Q: What does the study of doping limits (r2SCAN, against HSE06's band edges) give for monoclinic As3 Ga5 Te3 (Pc)?
A: The p-type doping limit above the VBM is -0.28 eV, the n-type Fermi-level pinning position below the conduction band edge is -0.04 eV and the larger of the n-type and p-type doping limits is -0.04 eV.

Task: estimate the the study of doping limits (r2SCAN+rVV10, against HSE06's band edges) result for monoclinic Ge1 Se3 Si1 (P2₁/c).
Answer: p-type doping limit above the VBM 0.33 eV and n-type Fermi-level pinning position below the conduction band edge 0.94 eV

Task: estimate the the study of doping limits (r2SCAN+rVV10, against HSE06's band edges) result for Pt4SeS3 (P-4m2).
Answer: p-type doping limit above the VBM -0.57 eV and n-type Fermi-level pinning position below the conduction band edge -0.06 eV

Task: estimate the the study of doping limits (r2SCAN+rVV10, against HSE06's band edges) result for hexagonal Ga1 N1 O2 Zn2 (P6₃mc).
Answer: p-type doping limit above the VBM 2.09 eV and n-type Fermi-level pinning position below the conduction band edge -0.60 eV

Q: What does the study of doping limits (r2SCAN+rVV10, against HSE06's band edges) give for tetragonal Cd1 S5 Zn4 (I-4)?
A: The p-type doping limit above the VBM is -0.28 eV and the n-type Fermi-level pinning position below the conduction band edge is 0.07 eV.

Q: What does the study of doping limits (r2SCAN, against HSE06's band edges) give for low-temperature monoclinic barium bismuth oxide (P2₁/c)?
A: The p-type doping limit above the VBM is 0.14 eV.

Q: What does the study of doping limits (r2SCAN, against HSE06's band edges) give for triclinic Cu2 S3 Se1 Si1 Zn1 (P1)?
A: The p-type doping limit above the VBM is 0.33 eV, the n-type Fermi-level pinning position below the conduction band edge is 1.62 eV and the minimum of the electron and hole doping limits is 0.33 eV.

Q: What does the study of doping limits (r2SCAN, against HSE06's band edges) give for triclinic S1 Sc1 Se1 (P-1)?
A: The p-type doping limit above the VBM is -0.06 eV.

Q: What does the study of doping limits (r2SCAN, against HSE06's band edges) give for tetragonal Ca3 O4 Sr1 (I4/mmm)?
A: The p-type doping limit above the VBM is 0.10 eV and the n-type Fermi-level pinning position below the conduction band edge is 0.14 eV.

Q: What does the study of doping limits (r2SCAN, against HSE06's band edges) give for MgZnS2 (I-42d)?
A: The p-type doping limit above the VBM is 0.15 eV and the n-type Fermi-level pinning position below the conduction band edge is 0.163 eV.

Q: What does the study of doping limits (r2SCAN+rVV10, against HSE06's band edges) give for Rh3TlSnS2 (R-3m)?
A: The p-type doping limit above the VBM is -0.11 eV.

Q: What does the study of doping limits (r2SCAN, against HSE06's band edges) give for orthorhombic ZnGeN2 (Pna21)?
A: The p-type doping limit above the VBM is 1.24 eV and the n-type Fermi-level pinning position below the conduction band edge is -0.02 eV.

Q: What does the study of doping limits (r2SCAN+rVV10, against HSE06's band edges) give for tetragonal Cd1 Hg1 Mg2 Se4 (P-4m2)?
A: The p-type doping limit above the VBM is 0.08 eV and the n-type Fermi-level pinning position below the conduction band edge is -0.24 eV.

Task: estimate the the study of doping limits (r2SCAN+rVV10, against HSE06's band edges) result for rhombohedral Sb2 Se4 Si1 (R-3m).
Answer: p-type doping limit above the VBM 1.04 eV

Task: estimate the the study of doping limits (r2SCAN, against HSE06's band edges) result for rhombohedral lithium bismuthate (R-3).
Answer: p-type doping limit above the VBM 2.09 eV

Q: What does the study of doping limits (r2SCAN, against HSE06's band edges) give for Ba2La2O5 (Pnma)?
A: The p-type doping limit above the VBM is 1.06 eV.

Q: What does the study of doping limits (r2SCAN+rVV10, against HSE06's band edges) give for hexagonal silicon monophosphide (P6₃/mmc)?
A: The p-type doping limit above the VBM is -0.85 eV, the n-type Fermi-level pinning position below the conduction band edge is -1.10 eV and the minimum of the electron and hole doping limits is -1.10 eV.

Q: What does the study of doping limits (r2SCAN, against HSE06's band edges) give for tetragonal Ga4 Ge1 Sb2 Se1 (I-4)?
A: The p-type doping limit above the VBM is 0.05 eV and the n-type Fermi-level pinning position below the conduction band edge is 0.38 eV.

Q: What does the study of doping limits (r2SCAN+rVV10, against HSE06's band edges) give for tetragonal In2 Sn1 Te1 (I-42d)?
A: The p-type doping limit above the VBM is 0.08 eV and the n-type Fermi-level pinning position below the conduction band edge is -0.421 eV.

Task: estimate the the study of doping limits (r2SCAN, against HSE06's band edges) result for rock-salt magnesium monosulfide (Fm-3m).
Answer: p-type doping limit above the VBM 0.02 eV and n-type Fermi-level pinning position below the conduction band edge 0.10 eV

Q: What does the study of doping limits (r2SCAN, against HSE06's band edges) give for orthorhombic Ga3 N1 O3 (Imm2)?
A: The p-type doping limit above the VBM is 2.66 eV and the n-type Fermi-level pinning position below the conduction band edge is -0.17 eV.

Task: estimate the the study of doping limits (r2SCAN, against HSE06's band edges) result for monoclinic Ca5 Cd1 O6 (C2/m).
Answer: p-type doping limit above the VBM 0.22 eV and n-type Fermi-level pinning position below the conduction band edge 1.07 eV

Task: estimate the the study of doping limits (r2SCAN+rVV10, against HSE06's band edges) result for triclinic Ga5 Sb3 Sn1 Te1 (P1).
Answer: p-type doping limit above the VBM 0.00 eV, n-type Fermi-level pinning position below the conduction band edge 0.47 eV and minimum of the electron and hole doping limits 0.00 eV

Q: What does the study of doping limits (r2SCAN+rVV10, against HSE06's band edges) give for orthorhombic In2 S2 Se2 Sr1 (Cccm)?
A: The p-type doping limit above the VBM is 0.54 eV.